According to ωB97M-V//r2SCAN+rVV10, the reaction HfCl4 → HfCl3* + Cl* on dried amorphous SiO2, with strained, exposed Si and 1.4 free OH per nm² (1.45 nm² cell) (remark: not checked against measurements; one patch of a glass that a learned potential made; other bonds change too; the slab has a lower form) has a reaction energy from the separated reactants to the adsorbed products of -2.48 eV. According to HSE06-D3(BJ)//r2SCAN+rVV10, the reaction Hf(NEtMe)4 → Hf(NEtMe)3* + NEtMe* (Hf(NEtMe)4 = tetrakis(ethylmethylamido)hafnium) on bare amorphous Al2O3 (1.11 nm² cell) (remark: not checked against measurements; one patch of a glass that a learned potential made) has a reaction energy from the separated reactants to the adsorbed products of -3.51 eV. According to rev-vdW-DF2, CH3CO(a) → CH3(a) + CO(a) on oxygen-precovered ruthenium (0001) at 13.8 O nm⁻² (1.02 nm² cell) (remark: not checked against measurements) has a ΔE of reaction with adsorbates at infinite separation of 0.45 eV. At the RPBE//rev-vdW-DF2 level, CH4* → CH3* + H* on the Si-terminated (10-11) surface of hexagonal MoSi2 (remark: not checked against measurements) shows a ΔE of reaction with adsorbates at infinite separation of -0.06 eV. At the r2SCAN on r2SCAN+rVV10 geometries level, the reaction Si-C + NH3 → Si-NH2 + H-C of one molecule with one Si-C bond in amorphous SiBCN with 8% H (modelled as Si28B24N54C8H10) (at one 1.88 Å bond picked as typical, with the attacked Si bonded to 3 N and 1 C, and the leaving C to 1 B and 3 Si at angles of 77°, 99° and 115° to the bond) (remark: the same calculation in r2SCAN+rVV10 missed its lab check on reaction energies; the glass is a bond-switching model; this glass's gap and easiest reactions may be those of defects; counted from a lower form of the glass) shows an overall reaction energy from the free gas molecule and guest-free glass to the product (negative if downhill) of 0.23 eV. At the RPBE//r2SCAN+rVV10 level, the reaction MoO2Cl2 → MoOCl2* + O* (dissociative adsorption) on Pt(111) clean surface (1.07 nm² cell) (remark: not checked against measurements; its electronic state is in doubt; other bonds change too) shows a reaction energy relative to the separated reactants of 1.16 eV. At the RPBE//rev-vdW-DF2 level, CHCHCHCHCH* + O* -> CHCHCHCHC* + OH* on Ir (111) (remark: not checked against measurements) shows a ΔE of reaction with adsorbates at infinite separation of -0.06 eV. At the optB88-vdW//rev-vdW-DF2 level, the reaction N(CH3)2* → CH3NCH2* + H* on W(110) (remark: not checked against measurements) shows a ΔE of reaction with adsorbates at infinite separation of -0.80 eV. At the rev-vdW-DF2 level, H loss from adsorbed cyclopentadienyl to give cyclo[CCHCHCHCH]* and H* on Co(0001) (remark: not checked against measurements) shows a ΔE of reaction with adsorbates at infinite separation of 0.62 eV. At the rev-vdW-DF2 level, BI_ads → B_ads + I_ads on the (110) surface of molybdenum (remark: not checked against measurements) shows a ΔE of reaction with adsorbates at infinite separation of -0.98 eV. At the optB88-vdW//r2SCAN+rVV10 level, the reaction HfCl4 → HfCl3* + Cl* at a full inhibitor layer of (dimethylamino)trimethylsilane (bound by SiMe3(NMe2) → SiC3H9* + C2H6N*; 0.8 per nm²) on bare amorphous HfO2 (1.19 nm² cell) (remark: not checked against measurements; one patch of a glass that a learned potential made) shows a reaction energy from the separated reactants to the adsorbed products of -3.11 eV. At the rev-vdW-DF2 level, CHCHCHCHCH* + O* -> CHCHCHCCH* + OH* on Cu (111) (remark: not checked against measurements) shows a ΔE of reaction with adsorbates at infinite separation of -0.13 eV.